Q: What does r2SCAN give for MoTaCN (P3m1, no. 156)?
A: The ΔEf is -0.51 eV per atom.

Q: What does PBE give for Bi at the Te position (BiTe) (site 1 of 4) in Pt3Se2Te4 (Cm, no. 8) (8.33% Bi substitution)?
A: The lattice parameter a is 12.76 Å, the length of lattice vector b is 4.008 Å, the lattice parameter c is 8.833 Å, the avg. dopant–NN distance (3 neighbors) is 2.800 Å and the change in cell volume per atom is 1.047 %.

Task: estimate the PBE result for a (100) slab of GaNi2Sb (Pmn21, no. 31) (3.7 Å thin film) (remark: doubtful: it includes the strain energy of another functional's geometry).
Answer: surface energy per unit area 0.88 J/m2

Task: estimate the LDA result for rocksalt ScN.
Answer: electronic density of states near the Fermi level (within about 0.2 eV) 0.027 states/eV per atom

Task: estimate the PBEsol result for Al at the Zn position (AlZn) in ordered Mg0.5Zn0.5O (Pmc21, no. 26) (1 in every 8 substituted).
Answer: lattice parameter a 3.269 Å, length of lattice vector b 5.611 Å, lattice parameter c 5.169 Å, avg. dopant–NN distance (4 neighbors) 1.802 Å and change in cell volume per atom 0.213 %

Q: What does PBE+D3 give for Bi4Sb4S6Te3Se3 (Pm)?
A: The energy relative to the composition-weighted average of Bi2Sb2S3Se3 and Bi2Sb2S3Te3 in their Cm forms is 10.75 meV/atom.

Q: What does MACE-MPA-0+D3(BJ) (machine-learned potential) give for neutral antisite Se on the Mo sublattice (SeMo) in a sheet of MoSe2 (Se-rich environment, 36 atoms per supercell)?
A: The formation energy is 2.32 eV.

Task: estimate the PBEsol result for AlPO4 (I-4, no. 82).
Answer: lattice parameter a 5.051 Å, lattice parameter c 7.417 Å, ρ 2.140 g/cm^3, mean nearest-neighbour (NN) spacing 1.568 Å and minimum interatomic distance 1.533 Å
In experiments on AlPO4 (berlinite, P3121), the density is 2.62 g/cm³ (298 K).

Q: What does SevenNet-l3i5+D3(BJ) (machine-learned potential) give for Hf3Zr2S10 (C2/m)?
A: The K0 is 44 GPa.

Task: estimate the LDA result for TiCs2BrI4Cl (Cm, no. 8).
Answer: average I nearest-neighbor distance 2.734 Å and average Cl nearest-neighbor distance 2.281 Å

Q: What does PBE0@PBE give for GeSiN2O (P1, no. 1)?
A: The calculated widest band gap in the vicinity of the Fermi level is 6.245 eV and the calculated gap between the highest occupied and lowest unoccupied levels is 6.245 eV.

Q: What does HSE06 give for As substituting for S in W2SSeTe2 (P3m1) (1 in 4)?
A: The calculated gap between the highest occupied and lowest unoccupied levels is 0.000 eV.

Task: estimate the WC result for the (110) surface of Fe3Si (Fm-3m) (7.8 Å film) (remark: doubtful: it includes the strain energy of another functional's geometry).
Answer: surface energy per unit area 2.71 J/m2

Task: estimate the PBE result for Hg2Sr3 (P4/mbm, no. 127).
Answer: calculated bandgap energy 0.00 eV

Q: What does PET-OMAD-S (machine-learned potential) give for a (11-20) slab of AuAsTe2 (P3m1, no. 156) (7.0 Å thin film) (remark: doubtful)?
A: The surface energy per unit area is 0.13 J/m2.

Task: estimate the PBE+D3(BJ) result for a (11-20) slab of wurtzite CdTe (9.4 Å thin film).
Answer: electron affinity 3.78 eV
In experiments on CdTe (zinc blende, F-43m), the electron affinity is 4.28 eV (300 K).